Formula & Space group & Case & observed & Theory & Remark & Surface energy [J/m^2] \\
\hline
CdZnSeTe(112̄0) surface & #160 & 4.3 Å thick layer & - & GGA-PBEsol & - & 0.28 \\
titanium dioxide(B) & - & (100) facet, 17.6 Å thick layer & TiO2 (rutile, P42/mnm): mean surface energy 2.2 J/m² (anhydrous surface) & rigid-ion Morse (force field) & - & 1.31 \\
B1 lithium chloride(001) surface & - & 5.1 Å thick layer & - & LDA & - & 0.24 \\
Al₃Ga₃As₄Sb₂(010) surface & #8 & 18.8 Å thick layer & - & RPBE & doubtful: it includes the strain energy of another functional's geometry & 0.55 \\
CaNi₂Ge₂(100) surface & #139 & 8.1 Å thick layer & - & GGA-PBEsol & - & 1.33 \\
B2 cobalt aluminide(110) surface & - & 10.0 Å thick layer & - & r²SCAN & doubtful: it includes the strain energy of another functional's geometry & 2.47 \\
rock-salt LiBr & Fm-3m & (001) surface, 13.8 Å film & - & PET-OMat-S (machine-learned potential) & - & 0.09 \\
ZrTiSi2 & Pmc21 & (010) surface, 15.4 Å film & - & GGA-PBEsol & - & 2.54 \\
BaTaS₃(101̄0) surface & #194 & 17.6 Å thick layer & - & r²SCAN & doubtful: it includes the strain energy of another functional's geometry & 0.29 \\
GaAlP₂(112̄0) surface & #160 & 7.7 Å thick layer & - & GGA-PBEsol & - & 0.93 \\
WSiC₂(112̄0) surface & #156 & 9.3 Å thick layer & - & optB86b-vdW & doubtful: it includes the strain energy of another functional's geometry & 2.38 \\
Hg₃O₂Cl₂(001) surface & #14 & 9.6 Å thick layer & - & MACE-MPA-0 (machine-learned potential) & doubtful: the cells may differ in a second way, such as a distortion that only some of them made, so their differences needn't come from the stated change & 0.09 \\
copper indium diselenide(112̄0) surface & #160 & 4.1 Å thick layer & - & PET-OMat-S (machine-learned potential) & - & 0.22 \\
D022 TiAl3 & I4/mmm & (100) surface, 11.5 Å film & - & GGA-PBE & - & 1.80 \\
TiTaAl₄(010) surface & #38 & 5.8 Å thick layer & - & GGA-PBE & doubtful: it includes the strain energy of another functional's geometry & 1.76 \\
Zr₂VN₃(101̄0) surface & #164 & 8.1 Å thick layer & - & GGA-PBEsol & doubtful & 2.56 \\
KCo₂SbAs(100) surface & #107 & 3.8 Å thick layer & - & GGA-PBEsol & - & 1.07 \\
S-phase MgCuAl₂(001) surface & - & 14.1 Å thick layer & - & LDA & doubtful: it includes the strain energy of another functional's geometry & 1.64 \\
Ga₃Al₂PAs₄(112̄0) surface & #160 & 6.0 Å thick layer & - & GGA-PBE & - & 0.69 \\
Sn2SeTe & R-3m & (11-20) surface, 6.5 Å film & - & GGA-PBE & doubtful: it includes the strain energy of another functional's geometry & 0.39 \\
rocksalt lead telluride(001) surface & - & 12.9 Å thick layer & - & r²SCAN & - & 0.19 \\
B27 titanium monosilicide(001) surface & - & 12.4 Å thick layer & - & GGA-PBEsol & - & 2.72 \\
zirconium disulfide(001) surface & #14 & 6.2 Å thick layer & - & GGA-PBEsol & - & 0.63 \\
InAlN₂(112̄0) surface & #166 & 9.2 Å thick layer & - & PET-OMAD-S (machine-learned potential) & - & 1.97 \\
gamma′-TaCo₃(111) surface & - & 8.4 Å thick layer & - & EAM (force field) & - & 2.06 \\
delta′-NbN & P63/mmc & (10-10) surface, 10.1 Å film & - & r²SCAN & - & 2.16 \\
InAlPSb(112̄0) surface & #160 & 4.2 Å thick layer & - & r²SCAN & doubtful: it includes the strain energy of another functional's geometry & 0.37 \\
Sc₂VN₃(101̄0) surface & #164 & 10.5 Å thick layer & - & GGA-PBE & doubtful: it includes the strain energy of another functional's geometry & 2.37 \\
TlBS₃(010) surface & #14 & 17.6 Å thick layer & - & PET-OMat-S (machine-learned potential) & - & 0.02 \\
BaCu2As2 & I4/mmm & (101) surface, 3.9 Å film & - & SevenNet-0 (machine-learned potential) & - & 0.52 \\
NaTh₃(111) surface & #221 & 11.4 Å thick layer & - & PET-OMat-S (machine-learned potential) & - & 0.76 \\
rocksalt lead selenide(110) surface & - & 11.0 Å thick layer & - & r²SCAN & - & 0.49 \\